Crystal  Symmetry  Case  Method  Result
L10 GaMn  -  spins alternating (001) planes  PBEsol  length of lattice vector a 2.730 Å; length of lattice vector c 3.424 Å; density ρ 8.113 g/cm³; mean distance to the closest neighbouring atom 2.580 Å
AlInPAs  R3m  -1% biaxial strain in the (0001) plane  PBEsol  elastic strain energy 2.200 meV atom⁻¹; direction-averaged in-plane stress σ_ip (positive for tension) -1.471 GPa
Al2GaP2As  P3m1  -  HSE06@PBE  calculated bandgap energy 1.87 eV
InPt4Gd  F-43m  -  CHGNet 0.3.0 (machine-learned potential)  atomic volume 18.8 Å³ per atom
GaAlPSb  Pm  -  MACE-MPA-0 (machine-learned potential)  ΔH_f -0.31 eV/atom
MgSeO  R3  -  MACE-MPA-0 (machine-learned potential)  atomic volume 15.3 Å³ per atom
Sb2Te3  -  sheet, +1.5% biaxial strain in its plane  PET-MAD-S 1.6+D3(BJ) (machine-learned potential)  elastic strain energy 2.954 meV atom⁻¹; average in-plane stress (tensile positive) 1.014 N/m
Sn3HfSe8  P-4m2  at 2 GPa  PBE+D3(BJ)  volumetric change -3.925 %